Computed values

According to ωB97M-V//ωB97X-D3(BJ), the gas-phase dissociation Te(NH2)⁺ → Te⁺ + NH2 (remark: not checked against measurements; a ground state's spin is unsure) has a 0 K dissociation energy of 3.07 eV. According to ωB97M-V//ωB97X-D3(BJ), the I + F⁻ dissociation channel of gas-phase IF⁻ (remark: not checked against measurements) has a 0 K dissociation energy of 1.46 eV. At the ωB97M-V//ωB97X-D3(BJ) level, the SiCl⁺ + SH dissociation channel of isolated SiCl(SH)⁺ (remark: not checked against measurements) shows a 0 K dissociation energy of 1.73 eV. According to ωB97M-V//ωB97X-D3(BJ), the gas-phase dissociation Ta(NtBu)(NEtMe)3⁺ → Ta(NtBu)(NEtMe)2 + NEtMe⁺ (rearranged) (remark: not checked against measurements) has a 0 K dissociation energy of 2.23 eV. At the ωB97M-V//ωB97X-D3(BJ) level, the gas-phase dissociation TiO⁻ → Ti⁻ + O (remark: not checked against measurements; unsure, as CCSD(T) disagrees) shows a 0 K dissociation energy of 7.67 eV. At the ωB97M-V//ωB97X-D3(BJ) level, the dissociation of gaseous Mg(OAc)2⁻ into Mg(OAc) and OAc⁻ (remark: not checked against measurements; the ion is at best metastable) shows a 0 K dissociation energy of 2.20 eV. According to ωB97M-V//ωB97X-D3(BJ), F loss from SF5Cl⁺ to give SF4Cl⁺ in the gas phase (remark: not checked against measurements) has a 0 K dissociation energy of 1.37 eV. According to ωB97M-V//ωB97X-D3(BJ), the gas-phase dissociation Ti(vinyl)(OMe)3⁻ → Ti(vinyl)(OMe)2⁻ + OCH3 (remark: not checked against measurements; a ground state's spin is unsure) has a 0 K dissociation energy of 4.38 eV. According to ωB97M-V//ωB97X-D3(BJ), the gas-phase dissociation GaMe2(PH3)⁻ → GaMe(PH3)⁻ + CH3 (remark: not checked against measurements; a structure keeps a stray imaginary mode) has a 0 K dissociation energy of 2.49 eV. According to ωB97M-V//ωB97X-D3(BJ), the dissociation of TiCl4⁻ into TiCl3 and Cl⁻ in the gas phase (remark: not checked against measurements; unsure, as CCSD(T) disagrees) has a 0 K dissociation energy of 3.13 eV. According to ωB97M-V//ωB97X-D3(BJ), the gas-phase dissociation FeOF2⁻ → FeOF⁻ + F (remark: not checked against measurements; unsure, as CCSD(T) disagrees; the double hybrid and the other functionals disagree) has a 0 K dissociation energy of 4.71 eV. At the ωB97M-V//ωB97X-D3(BJ) level, the gas-phase dissociation SiH(NEt2)2⁻ → Si(NEt2)2 + H⁻ (remark: not checked against measurements) shows a 0 K dissociation energy of 2.20 eV. According to ωB97M-V//ωB97X-D3(BJ), the gas-phase dissociation Pd(allyl)⁺ → Pd + allyl⁺ (remark: not checked against measurements; unsure, as CCSD(T) disagrees) has a 0 K dissociation energy of 3.14 eV. At the ωB97M-V//ωB97X-D3(BJ) level, gas-phase fragmentation of the WF5(OH)⁻ anion to WF5⁻ and neutral OH (remark: not checked against measurements) shows a 0 K dissociation energy of 4.48 eV. At the ωB97M-V//ωB97X-D3(BJ) level, the gas-phase dissociation MnCl(CO)3⁻ → Mn(CO)3⁻ + Cl (remark: not checked against measurements; the double hybrid and the other functionals disagree; a ground state's spin is unsure; spin-contaminated) shows a 0 K dissociation energy of 4.98 eV. At the ωB97M-V//ωB97X-D3(BJ) level, the gas-phase dissociation MoCl5(OMe2)⁺ → MoCl5 + Me2O⁺ (remark: not checked against measurements; far from the other functionals) shows a 0 K dissociation energy of 1.47 eV.